| Compound | Space group | Method | Result |
|---|---|---|---|
| C6H11N7O4 | P-1 | r2SCAN with spin–orbit coupling | valence-band spin splitting 0.00 meV; valence-band spin-splitting constant 0.00 eV Å; conduction-band spin splitting 0.00 meV; conduction-band spin-splitting coefficient α 0.00 eV Å |
| CaMg₂In₂ | I4/mmm, #139 | DFT (r2SCAN) | unscreened free-carrier plasma energy ħω_p 5.18 eV; smallest principal value of unscreened ħω_p 3.85 eV; lowest plasmon excitation energy 11.25 eV; plasmonic quality factor −ε_1/ε_2 at 633 nm 0.79; solar energy absorption of an opaque layer 38 %; luminous transmittance of a 10 nm thick film 30 % |
| spinel MnIn₂O₄ | - | r2SCAN+U | ∂E_g/∂p 5.0 meV/GPa; calculated hydrostatic deformation potential of the gap (dE_g/dlnV) -0.75 eV; calculated hydrostatic deformation potential of the lowest direct gap (dE/d ln V) -0.75 eV; fractional change in magnetic moment per fractional change in volume 0.03; bulk modulus 150 GPa |
| Rh2HfSn | I4/mmm | DFT (r2SCAN) | optical dielectric constant (real part, 633 nm) 16; imaginary part of the dielectric function at 633 nm 20 |
| ScCrO₄ | C222₁, #20 | r2SCAN+U | ΔE_f -2.62 eV atom⁻¹ |
| Li₂PdNpO₆ | R3, #146 | DFT (r2SCAN) | electron DOS mass m_de 2.7 m_e; conduction band effective density of states N_c at 300 K 1.1e+20 cm^-3; gap to the next-higher conduction band in the same spin channel 0.43 eV; separation between E_c↑ and E_c↓ 0.29 eV; m_dh* 19 m_e; 300 K effective density of valence-band states N_V 2.1e+21 cm^-3 |
| Sc3ZrZn2 | P4/mmm | DFT (r2SCAN) | (ρλ)_max (worst transport axis) 26.0 ×10⁻¹⁶ Ω m² |
| C6H9O9P3 | P-1 | r2SCAN+rVV10 | average QTAIM charge of C -0.35 e; average QTAIM charge of H 0.49 e; average QTAIM charge of P 3.69 e; average QTAIM charge of O -1.49 e |
| Sr₅Zn₄ | C2/m, #12 | DFT (r2SCAN) | spectral width of the hyperbolic regime 0.00 eV; average interband ε₂ between 800 and 2500 nm 34 |
| Rb₃NpSe₄ | P2/c, #13 | r2SCAN+rVV10 | V/N 34.6 Å³ per atom |
| FeRh₅In₄ | P4/mmm, #123 | DFT (r2SCAN) | Fe 3d projected DOS at the Fermi level (states/eV per Fe atom) 0.43; Rh 4d projected DOS at the Fermi level (states/eV per Rh atom) 0.40; In 5s projected DOS at the Fermi level (states/eV per In atom) 0.020; In 5p projected DOS at the Fermi level (states/eV per In atom) 0.17 |
| Ti4NbIn5 | P4/mmm | DFT (r2SCAN) | average atomic basin volume of titanium from Bader analysis 14.0 Å³; average atomic basin volume of niobium from Bader analysis 18.3 Å³; average atomic basin volume of indium from Bader analysis 23.6 Å³ |